Calculated properties

r2SCAN+rVV10 predicts that the band of the rock of CH3 bonded to Al (mixed with the motion of the slab's own bonds; 2 modes per cell) at the reacting site after the step O-SiMe3* + AlMe2(OiPr) → O-AlMe(OiPr)* + SiMe4 (earlier: SiMe3(NMe2) binds at O-H and loses NMe2 as HNMe2) on (101)-oriented alpha-cristobalite SiO$_{2}$ with 4.9 Q3 Si-OH surface sites per nm² (supercell cross-section 1.6 nm²) (remark: not checked against measurements; the product may have lower forms; less sure, as it couples to atoms that were held) has an IR intensity per cell with the field normal to the surface of 24 km/mol. DFT-PBEsol gives the band of the rock of CH3 bonded to C (mixed with the rock of CH2 bonded to C and N; the higher in wavenumber of 2 such; one mode per cell) at the reacting site before the step O-SiH2(NEt2)* + H2O → O-SiH2(OH)* + HNEt2 (earlier: SiH2(NEt2)2 binds at O-H and loses NEt2 as HNEt2) on a-InGaZnO$_{4}$ terminated by OH at an areal density of 6.9 nm⁻² (supercell cross-section 1.2 nm²) (remark: not checked against measurements; one small patch, and a learned potential made the glass) an IR intensity per cell with the field normal to the surface of 1.0 km/mol. rev-vdW-DF2 predicts that the band of the bend of OH bonded to two Al (the 3rd highest in wavenumber of 4 such; one mode per cell) at the reacting site after the step O-SiMe3* + AlMe3 → O-AlMe2* + SiMe4 (earlier: SiMe3(NMe2) binds at O-H and loses NMe2 as HNMe2) on hydroxylated α-Al2O3(0001), with 15.3 bridging OH per nm² (1.4 nm² cell) (remark: not checked against measurements; the product may have lower forms; less sure, as it couples to atoms that were held) has an IR intensity per cell with the field normal to the surface of 7.1 km/mol. r2SCAN+rVV10 gives the band of the Al-N stretch of NH2 bonded to Al (the higher in wavenumber of 2 such; one mode per cell) at the reacting site before the step N-H* + HfCl4 → N-HfCl3* + HCl on AlN(10-10) with NH$_{2}$ and H coadsorbed one per site on all first-layer Al and N atoms respectively (supercell cross-section 0.9 nm²) (remark: not checked against measurements; less sure, as it couples to atoms that were held) an IR intensity per cell with the field normal to the surface of 130 km/mol. DFT-PBEsol predicts that the band of the rock of NH2 bonded to Si (the lower in wavenumber of 2 such; one mode per cell) at the reacting site after the step N-H* + HfI4 → N-HfI3* + HI on β-Si$_{3}$N$_{4}$(0001) surface terminated with 6.0 NH$_{2}$ and 6.0 NH per nm² (supercell cross-section 1.5 nm²) (remark: not checked against measurements; the product may have lower forms; rough, from few k-points) has a sum of the two in-plane components of the infrared intensity per cell of 110 km/mol. rev-vdW-DF2 predicts that the band of the twist of NH2 bonded to two Hf (mixed with the wag of NH2 bonded to two Hf; 3 modes per cell) at the reacting site before the step N-H* + HfCl4 → N-HfCl3* + HCl on amine-functionalized monoclinic HfO$_{2}$(001) (3.8 bridging NH$_{2}$ per nm², 3.8 bridging OH per nm²) (supercell cross-section 1.1 nm²) (remark: not checked against measurements) has an IR intensity per cell with the field normal to the surface of 4.2 km/mol. rev-vdW-DF2 gives the band of the bend of H bonded to Si and Sn (the lower in wavenumber of 2 such; one mode per cell) at the reacting site after the step SnH4(g) → SnH3* + H* (at neighbouring atoms of two dimers in one row (bare Si and bare Ge)) on clean Si(001)-2×1 (2.4 nm² cell) (remark: not checked against measurements; the product may have lower forms; less sure, as it couples to atoms that were held) an IR intensity per cell with the field normal to the surface of 1.4 km/mol. r2SCAN+rVV10 predicts that the band of the bend of OH bonded to three Y (the lower in wavenumber of 2 such; one mode per cell) at the reacting site before the step O-H* + SiMe3(NMe2) → O-SiMe3* + HNMe2 on hydroxylated bixbyite Y2O3(111), with 3.1 bridging OH per nm² (1.9 nm² cell) (remark: not checked against measurements) has an IR intensity per cell with the field normal to the surface of 1.7 km/mol. r2SCAN+rVV10 gives the band of the in-plane vibration of H bonded to three Mo (mixed with the up-and-down vibration of H bonded to three Mo; 2 modes per cell) at the reacting site after the step BH3 → BH2* + H* on Mo(110) with no preadsorbed species (supercell cross-section 1.1 nm²) (remark: not checked against measurements; the product may have lower forms) an IR intensity per cell with the field normal to the surface of 0.3 km/mol. DFT-PBEsol gives the band of the S-H stretch of weakly hydrogen-bonded SH bonded to Ge (one mode per cell) at the reacting site after the step S-H* + MoO2Cl2 → S-MoO2Cl* + HCl on germanium (100)-(2×1) surface with one SH group and one hydrogen atom per dimer and the groups lined up on one side of the row (supercell cross-section 1.3 nm²) (remark: not checked against measurements; the product may have lower forms; rough, from few k-points) a sum of the two in-plane components of the infrared intensity per cell of 270 km/mol. DFT-PBEsol gives the band of the Al-C stretch of CH3 bonded to Al and Ru (mixed with the symmetric Ru-O stretch of O bonded to Al and three Ru; Al-C stretch of CH3 bonded to Al; the lower in wavenumber of 2 such; one mode per cell) at the reacting site after the step AlMe3 → AlMe2* + Me* on p(2×2)-O on Ru(0001) at a quarter monolayer in hcp hollows (supercell cross-section 1.0 nm²) (remark: not checked against measurements; the product may have lower forms) an IR intensity per cell with the field normal to the surface of 11 km/mol. DFT-PBEsol predicts that the band of the antisymmetric deformation of GeH3 bonded to Si (4 modes per cell) at the reacting site after the step Ge2H6(g) → GeH3* + GeH3* (at the two atoms of one dimer (bare Si and bare Si)) on (2×1)-reconstructed Si$_{0.5}$Ge$_{0.5}$(001) surface terminated with hydrogen except at the reaction site (supercell cross-section 2.5 nm²) (remark: not checked against measurements; the product may have lower forms) has an IR intensity per cell with the field normal to the surface of 2.1 km/mol. DFT-PBEsol gives the band of the W-Cl stretch of Cl bonded to Rh and W (mixed with the Rh-Cl stretch of Cl bonded to Rh and W; one mode per cell) at the reacting site after the step WCl5 → WCl4* + Cl* on Rh(111) with no preadsorbed species (supercell cross-section 1.0 nm²) (remark: not checked against measurements; the product may have lower forms) an IR intensity per cell with the field normal to the surface of 0.3 km/mol.